{"compound": "monoclinic BaZrSn2O7", "space_group": "C2", "method": "HSE06", "me* [mₑ]": 0.46}